DFT results

- PdPtSi2 (space group Pmc21, orthorhombic), applied [010]–[100] shear of +4.5%: PET-OMAD-S (machine-learned potential) energy relative to the unstrained cell 6.993 meV/atom, shear stress 3.431 GPa